Relaxed structures from a DFT study of C on Si's site near the interface of SiO2 on 4H-SiC(11-20)

They can include metastable forms and reference structures, such as a clean host or a free molecule. Learned potentials proposed many of the starting structures, and made any amorphous part.

A periodic cell (C81H4O57Si105, charge -1, net moment 1 μB), relaxed in r2SCAN:
247
Lattice="10.6618 0 0 0 10.0772 0 0.455 0.5969 26.1351" pbc="T T T"
C 8.106 2.084 0.489
Si 6.275 7.696 0.501
Si 2.774 0.146 0.642
C 2.824 2.061 0.608
Si 8.028 0.184 0.713
Si 4.569 5.165 0.724
C 4.511 7.036 0.669
C 10.033 7.197 0.718
Si 1.025 2.625 0.777
Si 6.319 2.653 0.782
C 0.931 4.517 0.774
C 6.319 4.524 0.823
Si 9.911 5.331 0.777
C 1.049 9.507 0.764
C 6.35 9.559 0.829
Si 1.156 7.659 0.866
Si 9.013 2.711 2.113
Si 5.395 0.147 2.221
Si 0.09 0.156 2.228
Si 3.688 2.664 2.206
C 3.666 4.539 2.246
C 7.247 7.076 2.166
Si 3.704 7.694 2.239
Si 9.001 7.754 2.207
C 3.627 9.599 2.219
C 8.983 9.65 2.232
C 0.112 2.043 2.263
C 5.436 2.038 2.302
C 9.021 4.597 2.263
Si 1.9 5.158 2.283
Si 7.238 5.213 2.289
C 1.957 7.026 2.363
C 8.119 2.081 3.715
Si 6.371 7.723 3.714
Si 2.768 0.154 3.756
Si 8.101 0.184 3.755
C 2.774 2.049 3.755
Si 0.997 2.673 3.793
Si 6.336 2.685 3.79
C 1.003 4.554 3.818
C 6.34 4.57 3.816
Si 4.568 5.195 3.775
Si 9.893 5.205 3.794
C 4.596 7.092 3.772
C 9.893 7.106 3.772
Si 1.011 7.711 3.811
C 0.998 9.6 3.775
C 6.333 9.613 3.765
Si 0.111 0.161 5.309
Si 5.452 0.16 5.298
C 0.112 2.054 5.331
C 5.45 2.056 5.331
Si 3.672 2.678 5.295
Si 9.001 2.689 5.281
C 3.676 4.569 5.32
C 9.006 4.575 5.33
Si 1.901 5.199 5.331
Si 7.23 5.211 5.325
C 1.908 7.094 5.343
C 7.236 7.103 5.298
Si 3.688 7.72 5.298
Si 9.006 7.729 5.301
C 3.671 9.608 5.303
C 8.995 9.62 5.306
Si 2.785 0.164 6.837
Si 8.113 0.17 6.838
C 2.782 2.06 6.843
C 8.114 2.065 6.839
Si 4.569 5.204 6.85
C 4.573 7.099 6.842
C 9.901 7.104 6.849
Si 6.349 7.726 6.829
C 6.338 9.613 6.849
Si 1.005 2.684 6.86
Si 6.337 2.687 6.855
C 1.012 4.573 6.873
C 6.344 4.576 6.868
Si 9.899 5.208 6.852
Si 1.016 7.725 6.86
C 1.007 9.614 6.856
C 5.449 2.064 8.402
C 10.778 2.066 8.411
Si 3.671 2.685 8.377
Si 9.003 2.691 8.379
C 3.681 4.574 8.396
C 9.013 4.579 8.393
Si 1.906 5.207 8.4
Si 7.237 5.21 8.391
C 1.909 7.103 8.399
C 7.24 7.104 8.378
Si 3.686 7.725 8.371
Si 9.015 7.73 8.379
C 3.674 9.613 8.384
C 9.004 9.619 8.385
Si 5.451 10.245 8.381
Si 10.78 10.249 8.39
C 2.779 2.061 9.913
C 8.112 2.068 9.927
Si 6.335 2.69 9.938
C 1.022 4.58 9.948
C 6.353 4.579 9.939
Si 4.577 5.206 9.928
Si 9.909 5.212 9.918
C 4.583 7.1 9.903
C 9.915 7.107 9.92
Si 1.024 7.732 9.928
Si 6.359 7.73 9.908
C 1.004 9.624 9.937
C 6.338 9.62 9.925
Si 2.783 10.245 9.918
Si 8.115 10.25 9.917
Si 1.005 2.692 9.95
Si 3.661 2.685 11.441
C 7.274 7.109 11.442
Si 3.698 7.717 11.429
C 5.437 2.072 11.488
C 10.767 2.086 11.519
Si 8.996 2.697 11.46
C 3.691 4.567 11.474
C 9.029 4.585 11.458
Si 1.924 5.215 11.48
Si 7.251 5.213 11.464
C 1.923 7.109 11.462
Si 9.045 7.741 11.455
C 3.671 9.608 11.46
C 9.001 9.628 11.458
Si 5.437 10.256 11.456
Si 10.776 10.263 11.477
C 2.731 2.045 12.928
C 4.646 7.042 12.904
C 8.077 2.056 12.996
Si 6.324 2.696 13.04
C 6.374 4.579 13.025
Si 4.593 5.165 13.018
Si 9.947 5.24 12.969
C 9.95 7.123 13.003
Si 6.38 7.746 12.95
Si 1.07 7.752 13.01
C 0.994 9.629 13.017
C 6.302 9.637 12.989
Si 2.76 10.241 12.992
Si 8.079 10.236 12.988
Si 1.012 2.733 13.068
C 1.079 4.63 13.058
Si 8.967 2.743 14.439
Si 3.857 7.69 14.4
Si 3.563 2.605 14.454
C 9.034 4.624 14.477
Si 7.283 5.311 14.498
C 2.074 7.216 14.53
C 7.258 7.171 14.499
Si 9.017 7.715 14.524
C 3.719 9.531 14.479
C 8.984 9.569 14.472
Si 10.694 10.226 14.521
C 5.352 2.05 14.569
C 10.71 2.046 14.594
C 3.725 4.508 14.623
Si 1.99 5.336 14.609
Si 5.444 10.234 14.575
H 8.491 9.943 15.377
H 2.87 2.085 15.649
O 4.76 7.278 15.74
O 0.954 5.071 15.836
O 3.057 9.493 15.805
O 6.197 9.486 15.832
O 5.481 2.692 15.887
O 6.442 5.015 15.868
Si 10.009 5.333 15.913
O 9.7 6.943 15.852
O 0.558 9.47 15.875
O 8.43 2.361 15.958
O 0.317 2.451 16.003
Si 5.003 4.282 16.026
Si 6.297 7.839 15.967
Si 1.787 8.415 15.957
Si 9.656 2.835 16.941
O 9.579 4.455 17.217
O 1.702 7.591 17.331
O 6.964 7.529 17.415
O 4.442 4.583 17.499
O 9.633 2.109 18.341
Si 1.786 7.781 18.931
Si 7.187 8.201 18.888
O 8.643 8.937 18.942
Si 4.674 4.261 19.064
O 5.875 9.142 19.098
O 3.377 7.988 19.198
O 4.342 2.72 19.347
O 0.689 8.923 19.298
O 6.217 4.464 19.485
O 3.634 10.396 19.6
O 1.436 6.464 19.81
Si 4.432 9.037 19.828
Si 9.383 2.168 19.934
O 3.717 5.189 19.947
Si 9.899 9.245 19.953
O 7.183 7.159 20.106
Si 3.512 1.737 20.3
O 1.966 2.174 20.309
O 7.867 2.579 20.273
O 9.808 0.705 20.407
O 10.312 3.24 20.687
Si 6.995 3.841 20.775
Si 2.478 5.728 20.825
O 9.798 8.434 21.335
Si 1.1 3.041 21.351
O 7.842 5.054 21.42
O 4.661 8.698 21.39
O 1.727 4.51 21.552
Si 7.169 6.517 21.592
O 4.05 1.636 21.815
O 5.94 3.372 21.889
O 3.033 6.715 21.978
O 5.642 6.389 22.124
Si 4.43 7.435 22.383
Si 5.247 2.2 22.742
O 7.945 7.39 22.695
Si 9.009 8.603 22.741
O 1.08 2.281 22.787
O 8.291 10.062 22.767
O 6.294 0.985 23.003
C 7.553 0.873 23.511
O 8.206 2.062 23.674
O 4.411 7.936 23.902
O 10.088 8.377 23.924
O 10.085 3.751 24.037
O 4.597 2.791 24.083
Si 0.899 3.107 24.173
O 2.286 3.963 24.34
O 7.604 4.494 24.424
Si 8.675 3.252 24.713
Si 3.686 3.601 25.142
O 7.432 7.295 25.439
Si 3.978 8.374 25.393
Si 10.253 8.98 25.414
O 4.347 5.04 25.529
Si 7.759 5.712 25.525
O 0.914 9.965 25.544
O 3.821 10.013 25.481
O 0.776 2.437 25.642
O 6.388 9.625 25.635
O 9.061 10.047 25.565
O 9.377 5.573 25.685
O 2.467 7.762 25.68
H 6.019 2.735 25.77
H 1.92 5.507 26.041

A periodic cell (C81H4O57Si105, charge -1, net moment 1 μB), relaxed in r2SCAN:
247
Lattice="10.6618 0 0 0 10.0772 0 0.455 0.5969 26.1351" pbc="T T T"
C 8.098 2.132 0.471
Si 2.812 0.141 0.643
Si 7.878 0.229 0.563
C 2.829 2.057 0.596
Si 6.306 2.678 0.725
Si 4.568 5.156 0.718
C 4.51 7.031 0.663
C 10.034 7.217 0.723
Si 6.289 7.62 0.659
Si 1.026 2.625 0.767
C 0.927 4.522 0.767
C 6.331 4.574 0.832
Si 9.911 5.353 0.779
C 1.077 9.515 0.75
C 6.299 9.46 0.844
Si 1.153 7.671 0.871
Si 9.009 2.719 2.094
Si 0.082 0.164 2.209
Si 3.698 2.645 2.19
C 3.672 4.53 2.243
C 7.243 7.105 2.224
Si 9.014 7.804 2.207
C 3.634 9.601 2.24
C 8.98 9.677 2.182
Si 5.421 0.107 2.282
C 5.457 2.004 2.255
C 0.113 2.053 2.254
C 9.019 4.615 2.262
Si 1.9 5.153 2.279
Si 7.239 5.222 2.303
Si 3.694 7.698 2.252
C 1.957 7.024 2.362
Si 8.117 0.183 3.725
C 2.78 2.05 3.749
C 8.124 2.083 3.703
Si 2.764 0.156 3.764
Si 0.998 2.674 3.785
Si 6.344 2.672 3.768
C 1.004 4.557 3.815
C 6.338 4.564 3.816
Si 4.568 5.189 3.777
Si 9.895 5.214 3.792
C 4.593 7.088 3.781
C 9.891 7.115 3.771
Si 1.009 7.718 3.812
Si 6.364 7.726 3.771
C 0.997 9.606 3.771
C 6.34 9.602 3.815
Si 0.111 0.162 5.304
Si 5.452 0.16 5.322
C 0.115 2.055 5.325
C 5.453 2.056 5.32
Si 3.674 2.677 5.291
Si 9.003 2.688 5.272
C 3.675 4.568 5.321
C 9.008 4.576 5.327
Si 1.901 5.2 5.329
Si 7.232 5.202 5.331
C 1.905 7.096 5.344
C 7.24 7.095 5.32
Si 3.684 7.721 5.306
Si 9.008 7.734 5.304
C 3.671 9.609 5.312
C 8.995 9.624 5.301
Si 2.783 0.165 6.842
Si 8.115 0.171 6.835
C 2.784 2.06 6.842
C 8.116 2.066 6.834
C 4.573 7.098 6.847
Si 6.349 7.726 6.845
Si 1.006 2.685 6.856
Si 6.338 2.686 6.851
C 1.013 4.574 6.872
C 6.343 4.574 6.871
Si 4.569 5.204 6.851
Si 9.899 5.209 6.851
C 9.902 7.106 6.852
Si 1.016 7.727 6.862
C 1.006 9.615 6.856
C 6.339 9.614 6.865
C 5.45 2.065 8.401
C 10.779 2.067 8.409
Si 3.671 2.686 8.376
Si 9.003 2.691 8.376
C 3.681 4.575 8.397
C 9.013 4.58 8.393
Si 1.906 5.208 8.4
Si 7.237 5.209 8.394
C 1.91 7.105 8.4
C 7.242 7.104 8.387
Si 3.686 7.726 8.375
Si 9.016 7.732 8.381
C 3.674 9.614 8.389
C 9.004 9.62 8.385
Si 5.451 10.246 8.39
Si 10.78 10.25 8.39
C 2.78 2.063 9.914
C 8.112 2.07 9.925
Si 1.006 2.694 9.949
Si 6.336 2.691 9.938
C 1.023 4.581 9.948
C 6.353 4.58 9.94
Si 4.577 5.207 9.929
Si 9.909 5.213 9.918
C 4.584 7.101 9.906
C 9.915 7.109 9.922
Si 1.025 7.734 9.929
Si 6.359 7.732 9.915
C 1.005 9.626 9.939
C 6.338 9.621 9.932
Si 2.783 10.246 9.921
Si 8.116 10.251 9.918
Si 3.661 2.687 11.442
C 7.276 7.111 11.446
Si 3.699 7.719 11.431
C 5.437 2.074 11.488
C 10.768 2.088 11.519
Si 8.997 2.699 11.459
C 3.691 4.569 11.475
C 9.03 4.587 11.458
Si 1.925 5.217 11.48
Si 7.252 5.214 11.465
C 1.924 7.111 11.462
Si 9.046 7.743 11.456
C 3.672 9.61 11.463
C 9.002 9.63 11.459
Si 5.437 10.258 11.46
Si 10.777 10.265 11.478
C 2.732 2.047 12.93
C 4.647 7.044 12.906
C 8.078 2.058 12.993
Si 6.325 2.699 13.04
C 6.375 4.581 13.026
Si 4.594 5.168 13.019
Si 9.948 5.243 12.968
C 9.951 7.126 13.004
Si 6.381 7.748 12.953
Si 1.071 7.754 13.011
C 0.995 9.631 13.019
C 6.303 9.639 12.993
Si 2.761 10.243 12.994
Si 8.081 10.238 12.989
Si 1.013 2.735 13.069
C 1.08 4.632 13.058
Si 8.967 2.746 14.435
Si 3.859 7.693 14.402
Si 3.564 2.607 14.455
C 9.036 4.627 14.476
Si 7.285 5.314 14.498
C 2.076 7.218 14.53
C 7.26 7.174 14.501
Si 9.018 7.718 14.525
C 3.72 9.534 14.48
C 8.985 9.572 14.473
Si 10.695 10.228 14.523
C 10.71 2.049 14.595
C 5.352 2.053 14.571
C 3.726 4.511 14.624
Si 1.991 5.339 14.61
Si 5.445 10.236 14.577
H 8.491 9.945 15.378
H 2.87 2.088 15.649
O 4.762 7.281 15.742
O 0.955 5.073 15.836
O 3.058 9.496 15.806
O 6.198 9.489 15.835
O 5.48 2.695 15.889
O 6.445 5.018 15.868
Si 10.01 5.336 15.912
O 9.702 6.946 15.852
O 0.559 9.47 15.876
O 8.424 2.366 15.952
O 0.311 2.454 16.004
Si 5.005 4.286 16.026
Si 6.3 7.843 15.97
Si 1.79 8.416 15.956
Si 9.647 2.84 16.938
O 9.576 4.459 17.215
O 1.713 7.588 17.327
O 6.967 7.535 17.418
O 4.451 4.592 17.501
O 9.611 2.112 18.336
Si 1.8 7.783 18.925
Si 7.199 8.213 18.888
O 8.655 8.947 18.933
Si 4.688 4.265 19.064
O 5.887 9.152 19.102
O 3.393 7.988 19.192
O 4.353 2.722 19.338
O 0.706 8.929 19.285
O 6.23 4.47 19.487
O 3.635 10.399 19.585
O 1.449 6.468 19.806
Si 4.44 9.044 19.824
Si 9.386 2.175 19.932
Si 9.917 9.253 19.94
O 3.729 5.189 19.951
O 7.201 7.175 20.109
Si 3.521 1.739 20.289
O 1.976 2.18 20.311
O 7.876 2.587 20.294
O 9.831 0.713 20.395
O 10.323 3.252 20.668
Si 7.004 3.854 20.783
Si 2.488 5.73 20.822
Si 1.103 3.049 21.346
O 9.821 8.433 21.319
O 7.854 5.071 21.425
O 4.66 8.708 21.388
O 1.733 4.517 21.55
Si 7.188 6.537 21.596
O 4.07 1.627 21.798
O 5.941 3.393 21.892
O 3.043 6.716 21.977
O 5.66 6.406 22.126
Si 4.438 7.439 22.376
Si 5.261 2.198 22.728
O 7.955 7.426 22.698
Si 9.042 8.627 22.726
O 8.35 10.104 22.718
O 1.063 2.297 22.784
O 6.325 0.988 22.945
C 7.585 0.897 23.462
O 8.204 2.106 23.646
O 4.418 7.932 23.903
O 10.114 8.387 23.914
O 10.087 3.794 24.046
O 4.583 2.775 24.061
Si 0.894 3.127 24.171
O 2.291 3.966 24.339
O 7.613 4.572 24.403
Si 8.661 3.297 24.695
Si 3.698 3.598 25.132
Si 3.963 8.342 25.393
Si 10.257 8.996 25.41
O 4.336 5.055 25.518
Si 7.751 5.775 25.524
O 7.405 7.391 25.472
O 0.923 9.976 25.538
O 3.937 9.982 25.517
O 9.041 10.026 25.521
O 0.772 2.444 25.632
H 5.94 3.089 25.684
O 9.366 5.651 25.68
O 2.455 7.763 25.676
O 6.705 0.927 25.865
H 1.918 5.513 26.034

A periodic cell (C81H4O57Si105, charge -1, net moment 1 μB), relaxed in r2SCAN:
247
Lattice="10.6618 0 0 0 10.0772 0 0.455 0.5969 26.1351" pbc="T T T"
C 8.153 2.153 0.491
Si 6.236 7.437 0.466
Si 2.817 0.126 0.642
C 2.832 2.044 0.609
Si 8.031 0.289 0.714
Si 4.551 5.097 0.727
C 4.465 6.96 0.663
C 10.022 7.21 0.711
C 6.269 10.011 0.691
Si 1.029 2.619 0.775
Si 6.303 2.571 0.752
C 0.922 4.516 0.766
C 6.316 4.491 0.832
Si 9.9 5.342 0.763
C 1.072 9.509 0.756
Si 1.144 7.662 0.863
Si 9.02 2.747 2.112
C 7.209 7.134 2.113
Si 0.099 0.166 2.223
Si 5.417 0.175 2.232
Si 3.693 2.647 2.213
Si 3.695 7.682 2.241
Si 8.998 7.791 2.187
C 3.649 9.582 2.226
C 8.991 9.673 2.225
C 0.115 2.055 2.265
C 5.444 2.052 2.324
C 3.654 4.52 2.255
C 9.015 4.636 2.264
Si 1.89 5.153 2.28
Si 7.224 5.217 2.274
C 1.948 7.022 2.357
C 8.123 2.099 3.711
Si 6.35 7.749 3.719
Si 2.779 0.147 3.759
Si 8.099 0.196 3.753
C 2.776 2.042 3.759
Si 1 2.676 3.795
Si 6.343 2.705 3.793
C 0.997 4.561 3.818
C 6.343 4.595 3.816
Si 4.564 5.194 3.777
Si 9.89 5.225 3.795
C 4.588 7.09 3.772
C 9.876 7.125 3.762
Si 1.003 7.719 3.805
C 1.004 9.606 3.773
C 6.328 9.621 3.797
Si 0.114 0.169 5.308
Si 5.454 0.168 5.313
C 0.115 2.061 5.332
C 5.455 2.068 5.335
Si 3.675 2.679 5.296
Si 9.004 2.698 5.28
C 3.673 4.572 5.321
C 9.006 4.587 5.329
Si 1.899 5.205 5.329
Si 7.232 5.224 5.326
C 1.901 7.1 5.339
C 7.235 7.115 5.287
Si 3.683 7.726 5.3
Si 9.002 7.745 5.298
C 3.673 9.613 5.312
C 8.997 9.634 5.307
Si 2.786 0.17 6.841
Si 8.114 0.179 6.841
C 2.784 2.065 6.846
C 8.116 2.075 6.84
Si 4.569 5.21 6.85
C 4.572 7.104 6.841
C 9.899 7.113 6.846
Si 6.347 7.737 6.828
Si 1.007 2.69 6.861
Si 6.339 2.695 6.858
C 1.012 4.579 6.873
C 6.345 4.585 6.868
Si 9.899 5.216 6.852
Si 1.015 7.732 6.858
C 1.008 9.62 6.857
C 6.34 9.623 6.863
C 5.451 2.072 8.406
C 10.78 2.072 8.412
Si 3.673 2.691 8.379
Si 9.005 2.698 8.38
C 3.682 4.58 8.397
C 9.014 4.586 8.393
Si 1.907 5.213 8.399
Si 7.238 5.217 8.391
C 1.91 7.11 8.397
C 7.241 7.111 8.375
Si 3.687 7.731 8.371
Si 9.015 7.738 8.378
C 3.675 9.62 8.388
C 9.006 9.626 8.387
Si 5.453 10.253 8.389
Si 10.782 10.255 8.391
C 2.781 2.067 9.916
C 8.114 2.075 9.928
Si 6.338 2.696 9.94
C 1.024 4.586 9.948
C 6.355 4.585 9.939
Si 4.579 5.212 9.928
Si 9.911 5.218 9.918
C 4.585 7.106 9.903
C 9.916 7.113 9.919
Si 1.026 7.738 9.927
Si 6.36 7.737 9.908
C 1.007 9.63 9.939
C 6.34 9.626 9.931
Si 2.785 10.25 9.921
Si 8.117 10.256 9.919
Si 1.008 2.698 9.951
Si 3.664 2.69 11.443
C 7.277 7.114 11.441
Si 3.701 7.722 11.429
C 5.44 2.077 11.49
C 10.77 2.091 11.52
Si 8.999 2.702 11.461
C 3.693 4.572 11.474
C 9.032 4.59 11.459
Si 1.927 5.22 11.479
Si 7.254 5.218 11.464
C 1.926 7.114 11.46
Si 9.048 7.746 11.454
C 3.674 9.613 11.463
C 9.004 9.633 11.46
Si 5.439 10.261 11.46
Si 10.779 10.268 11.478
C 2.734 2.049 12.93
C 4.649 7.046 12.903
Si 6.383 7.75 12.949
C 8.081 2.06 12.996
Si 6.327 2.7 13.04
C 6.377 4.582 13.026
Si 4.597 5.169 13.018
Si 9.95 5.244 12.969
C 9.953 7.127 13.003
Si 1.073 7.756 13.009
C 0.997 9.632 13.019
C 6.305 9.64 12.992
Si 2.763 10.245 12.994
Si 8.083 10.24 12.99
Si 1.016 2.736 13.069
C 1.082 4.633 13.058
Si 8.971 2.746 14.439
Si 3.861 7.693 14.399
Si 3.567 2.607 14.455
C 9.038 4.627 14.478
Si 7.287 5.314 14.498
C 2.078 7.219 14.528
C 7.262 7.174 14.497
Si 9.02 7.718 14.524
C 3.723 9.535 14.48
C 8.987 9.572 14.474
Si 10.698 10.227 14.524
C 10.715 2.049 14.594
C 5.356 2.052 14.569
C 3.729 4.511 14.624
Si 1.994 5.34 14.609
Si 5.448 10.236 14.577
H 8.494 9.945 15.379
H 2.876 2.09 15.652
O 4.764 7.28 15.739
O 0.958 5.074 15.835
O 3.061 9.496 15.806
O 6.2 9.487 15.835
O 5.488 2.694 15.886
O 6.446 5.019 15.868
Si 10.012 5.335 15.914
O 9.702 6.945 15.852
O 0.562 9.469 15.877
O 8.434 2.363 15.959
O 0.323 2.454 16.002
Si 5.008 4.282 16.026
Si 6.302 7.84 15.965
Si 1.794 8.416 15.956
Si 9.661 2.836 16.94
O 9.584 4.455 17.218
O 1.719 7.583 17.325
O 6.972 7.524 17.409
O 4.453 4.572 17.504
O 9.64 2.102 18.337
Si 1.808 7.751 18.925
Si 7.202 8.18 18.888
O 8.662 8.905 18.949
Si 4.686 4.224 19.063
O 5.894 9.125 19.108
O 3.401 7.947 19.196
O 4.352 2.68 19.33
O 0.713 8.892 19.303
O 6.227 4.42 19.489
O 3.634 10.358 19.59
O 1.455 6.426 19.793
Si 4.446 9.007 19.827
Si 9.399 2.144 19.93
O 3.732 5.143 19.959
Si 9.924 9.218 19.953
O 7.19 7.123 20.093
Si 3.526 1.7 20.289
O 1.983 2.148 20.314
O 7.882 2.541 20.28
O 9.834 0.681 20.395
O 10.325 3.213 20.689
Si 7.008 3.801 20.779
Si 2.488 5.694 20.819
O 9.828 8.418 21.342
Si 1.112 3.012 21.354
O 7.851 5.021 21.416
O 4.672 8.671 21.39
O 1.732 4.485 21.554
Si 7.181 6.485 21.581
O 4.082 1.584 21.797
O 5.965 3.324 21.899
O 3.041 6.687 21.968
O 5.655 6.362 22.121
Si 4.438 7.402 22.375
Si 5.254 2.159 22.747
O 7.968 7.36 22.673
Si 9.017 8.583 22.734
O 8.273 10.03 22.746
O 1.093 2.254 22.791
O 6.29 0.951 23.073
C 7.566 0.829 23.532
O 8.237 2.004 23.7
O 4.405 7.897 23.899
O 10.069 8.392 23.943
O 10.096 3.734 24.029
O 4.564 2.753 24.062
Si 0.908 3.089 24.173
O 2.286 3.95 24.343
O 7.615 4.433 24.39
Si 8.699 3.217 24.715
Si 3.687 3.571 25.139
O 7.316 7.171 25.325
Si 3.95 8.32 25.385
Si 10.247 9.012 25.424
O 4.338 5.017 25.512
Si 7.738 5.619 25.504
O 0.929 9.969 25.535
O 3.89 9.962 25.499
O 0.78 2.425 25.644
O 9.062 10.075 25.608
H 5.979 2.932 25.686
O 9.358 5.594 25.673
O 2.434 7.749 25.666
O 6.574 9.494 25.934
H 1.915 5.505 26.034

A periodic cell (C81H4O57Si105), relaxed in r2SCAN:
247
Lattice="10.6618 0 0 0 10.0772 0 0.455 0.5969 26.1351" pbc="T T T"
C 8.11 2.088 0.514
Si 6.286 7.711 0.493
Si 2.776 0.139 0.644
C 2.819 2.057 0.61
Si 8.041 0.179 0.729
Si 4.566 5.171 0.722
C 4.52 7.046 0.652
C 10.025 7.185 0.705
Si 1.022 2.624 0.786
Si 6.311 2.656 0.797
C 0.931 4.514 0.77
C 6.316 4.527 0.82
Si 9.91 5.316 0.777
C 1.051 9.501 0.761
C 6.359 9.565 0.815
Si 1.156 7.651 0.863
Si 9.019 2.714 2.142
Si 5.396 0.146 2.217
Si 0.097 0.153 2.234
Si 3.687 2.665 2.212
C 3.667 4.542 2.24
C 7.245 7.08 2.158
Si 3.707 7.694 2.237
Si 9.001 7.747 2.212
C 3.63 9.599 2.214
C 8.991 9.645 2.232
C 0.113 2.04 2.266
C 5.435 2.037 2.304
C 9.02 4.599 2.263
Si 1.9 5.157 2.287
Si 7.236 5.216 2.294
C 1.959 7.024 2.356
C 8.119 2.079 3.718
Si 6.371 7.722 3.716
Si 2.772 0.153 3.759
Si 8.103 0.181 3.76
C 2.776 2.048 3.754
Si 1 2.672 3.801
Si 6.336 2.685 3.798
C 1.003 4.554 3.816
C 6.34 4.57 3.813
Si 4.568 5.195 3.778
Si 9.895 5.206 3.8
C 4.596 7.092 3.767
C 9.896 7.106 3.768
Si 1.014 7.71 3.812
C 1.002 9.599 3.774
C 6.334 9.612 3.756
Si 0.114 0.16 5.312
Si 5.453 0.159 5.299
C 0.114 2.053 5.33
C 5.451 2.055 5.33
Si 3.674 2.678 5.299
Si 9.004 2.688 5.289
C 3.677 4.568 5.318
C 9.007 4.575 5.328
Si 1.902 5.199 5.334
Si 7.231 5.21 5.328
C 1.909 7.093 5.34
C 7.237 7.102 5.293
Si 3.689 7.719 5.3
Si 9.007 7.728 5.303
C 3.673 9.607 5.3
C 8.997 9.619 5.304
Si 2.786 0.163 6.839
Si 8.114 0.168 6.841
C 2.784 2.059 6.842
C 8.115 2.064 6.839
C 4.574 7.098 6.839
C 9.902 7.103 6.847
Si 6.349 7.725 6.83
C 6.339 9.613 6.845
Si 1.007 2.683 6.864
Si 6.338 2.686 6.859
C 1.013 4.572 6.872
C 6.344 4.575 6.866
Si 4.57 5.204 6.852
Si 9.9 5.207 6.856
Si 1.017 7.724 6.861
C 1.008 9.612 6.854
C 5.45 2.063 8.401
C 10.779 2.065 8.41
Si 3.672 2.685 8.379
Si 9.004 2.69 8.383
C 3.682 4.574 8.395
C 9.013 4.578 8.392
Si 1.907 5.207 8.402
Si 7.237 5.209 8.393
C 1.91 7.102 8.397
C 7.241 7.103 8.375
Si 3.686 7.724 8.372
Si 9.015 7.729 8.38
C 3.675 9.612 8.382
C 9.005 9.618 8.383
Si 5.451 10.245 8.381
Si 10.781 10.248 8.391
C 2.78 2.06 9.912
C 8.112 2.068 9.927
Si 6.336 2.689 9.939
C 1.022 4.579 9.947
C 6.353 4.578 9.938
Si 4.577 5.206 9.928
Si 9.909 5.211 9.92
C 4.583 7.099 9.901
C 9.915 7.106 9.919
Si 1.024 7.731 9.928
Si 6.358 7.73 9.908
C 1.005 9.623 9.936
C 6.338 9.619 9.923
Si 2.783 10.244 9.918
Si 8.115 10.249 9.918
Si 1.006 2.692 9.951
Si 3.662 2.684 11.441
C 7.274 7.108 11.44
Si 3.698 7.717 11.427
C 5.437 2.071 11.487
C 10.767 2.085 11.518
Si 8.997 2.696 11.46
C 3.691 4.566 11.472
C 9.029 4.584 11.459
Si 1.924 5.214 11.48
Si 7.251 5.212 11.464
C 1.923 7.108 11.461
Si 9.044 7.74 11.455
C 3.671 9.607 11.46
C 9.001 9.627 11.457
Si 5.436 10.256 11.456
Si 10.776 10.263 11.476
C 2.732 2.044 12.928
C 4.645 7.041 12.903
Si 6.379 7.746 12.947
C 8.077 2.055 12.995
Si 6.324 2.695 13.04
C 6.373 4.577 13.026
Si 4.593 5.165 13.016
Si 9.947 5.239 12.969
C 9.949 7.121 13.003
Si 1.069 7.751 13.008
C 0.994 9.627 13.017
C 6.301 9.636 12.989
Si 2.76 10.24 12.991
Si 8.079 10.234 12.987
Si 1.013 2.732 13.066
C 1.078 4.629 13.059
Si 8.966 2.741 14.436
Si 3.855 7.689 14.397
Si 3.562 2.603 14.453
C 9.034 4.622 14.48
Si 7.283 5.31 14.497
C 2.072 7.216 14.531
C 7.258 7.17 14.495
Si 9.016 7.715 14.523
C 3.719 9.531 14.479
C 8.983 9.568 14.471
Si 10.692 10.226 14.518
C 5.351 2.049 14.571
C 10.711 2.046 14.59
C 3.724 4.507 14.622
Si 1.988 5.336 14.609
Si 5.444 10.233 14.574
H 8.489 9.944 15.375
H 2.87 2.085 15.649
O 4.757 7.275 15.74
O 0.954 5.073 15.84
O 3.057 9.493 15.807
O 6.196 9.483 15.834
O 5.482 2.695 15.889
O 6.443 5.019 15.871
Si 10.008 5.333 15.914
O 9.695 6.943 15.856
Si 1.784 8.419 15.95
O 0.555 9.474 15.876
O 0.324 2.449 16
O 8.433 2.357 15.961
Si 5.003 4.284 16.015
Si 6.293 7.836 15.954
Si 9.664 2.835 16.929
O 9.584 4.451 17.222
O 1.691 7.606 17.335
O 6.955 7.525 17.411
O 4.444 4.588 17.497
O 9.645 2.1 18.335
Si 1.776 7.786 18.927
Si 7.179 8.209 18.866
O 8.636 8.947 18.933
Si 4.67 4.268 19.053
O 5.872 9.152 19.095
O 3.369 7.98 19.21
O 4.383 2.717 19.35
O 0.686 8.936 19.319
O 6.206 4.491 19.506
O 3.624 10.392 19.596
O 1.419 6.47 19.809
Si 4.428 9.033 19.819
Si 9.391 2.18 19.916
Si 9.888 9.261 19.935
O 3.698 5.168 19.952
O 7.183 7.181 20.103
Si 3.522 1.74 20.272
O 1.986 2.2 20.295
O 7.878 2.596 20.287
O 9.761 0.711 20.434
O 10.319 3.236 20.689
Si 7.008 3.866 20.765
Si 2.463 5.735 20.818
Si 1.111 3.049 21.343
O 9.766 8.461 21.334
O 7.845 5.077 21.427
O 4.669 8.707 21.386
O 1.715 4.523 21.565
Si 7.144 6.53 21.575
O 4.072 1.634 21.797
O 6.003 3.356 21.922
O 3.02 6.727 21.968
O 5.624 6.386 22.111
Si 4.416 7.442 22.374
Si 5.209 2.246 22.738
O 7.902 7.416 22.696
Si 9.022 8.554 22.746
O 1.103 2.263 22.769
O 8.262 10.056 22.886
O 6.319 0.988 22.996
C 7.571 0.975 23.303
O 8.126 1.948 23.887
O 4.412 7.946 23.892
O 10.083 8.384 23.927
O 10.061 3.657 23.988
O 4.598 2.772 24.101
Si 0.911 3.074 24.164
O 2.289 3.942 24.328
O 7.603 4.473 24.427
Si 8.711 3.308 24.825
Si 3.677 3.6 25.162
O 7.464 7.299 25.434
Si 3.973 8.374 25.387
Si 10.252 8.985 25.429
O 4.349 5.037 25.521
Si 7.752 5.712 25.531
O 0.91 9.969 25.539
O 3.83 10.016 25.475
O 0.765 2.443 25.644
O 6.429 9.649 25.594
O 9.062 10.061 25.555
O 9.378 5.503 25.677
O 2.464 7.762 25.669
H 6.032 2.732 25.775
H 1.92 5.506 26.037
